1. TiNiSi4 (F222): r2SCAN+rVV10 average volume per atom 13.0 Å3/atom
2. Na6CuS4 (P63mc): PET-OMat-S (machine-learned potential) average volume per atom 21.4 Å3/atom